formula  symmetry  case  functional  remark  result
4H-silicon carbide  #186  C_{i}-P_{C} pair  HSE06  P_C–C_i(0) is lower with its parts further apart  transition level above valence band (+1/0) 2.09 eV; transition level below conduction band (+1/0) 1.05 eV; transition level above valence band (0/-1) 2.31 eV; transition level below conduction band (0/-1) 0.83 eV
calcium titanium oxide (CaTi2O5)  #55  point defect Ca_{Ti}, Wyckoff position 4h (0.12, 0.64, 0.5)  HSE06  -  transition level above valence band (+4/+3) 0.44 eV; transition level below conduction band (+4/+3) 3.85 eV; transition level above valence band (0/-2) 1.33 eV; transition level below conduction band (0/-2) 2.96 eV
monoclinic zirconia  #14  H_{i}-V_{Zr} pair  PBE0  the host may rearrange around v_Zr–H_i(-5); v_Zr–H_i(-5) may not be converged; at or just beyond a band edge in HSE06  transition level above valence band (-3/-5) 5.62 eV; transition level below conduction band (-3/-5) 0.35 eV
La3Au3Bi4  I-43d  Te on Bi's site  HSE06  -  transition level above valence band (+1/0) 0.77 eV; transition level below conduction band (+1/0) 0.00 eV
potassium hexahydroxoplumbate(IV)  #148  point defect V_{O}  r²SCAN with HSE06 band edges  further charges may be stable  transition level above valence band (+2/+1) 2.13 eV; transition level below conduction band (+2/+1) 1.67 eV; transition level above valence band (+1/0) 3.37 eV; transition level below conduction band (+1/0) 0.42 eV
SrSc2(SeO3)4  #2  point defect Sr_{Sc}, atomic position 1e: 0.5, 0.5, 0  r²SCAN with HSE06 band edges  further charges may be stable  transition level above valence band (0/-1) 1.31 eV; transition level below conduction band (0/-1) 4.31 eV
holmium copper sulfide (HoCuS2)  #62  point defect Mg_{Cu}  HSE06  4f levels left out  transition level above valence band (+1/0) 2.58 eV; transition level below conduction band (+1/0) 0.05 eV
yttrium indium sulfide (YIn3S6)  #11  point defect Mg_{Y}  r²SCAN with HSE06 band edges  -  transition level above valence band (+1/-1) 0.91 eV; transition level below conduction band (+1/-1) 1.07 eV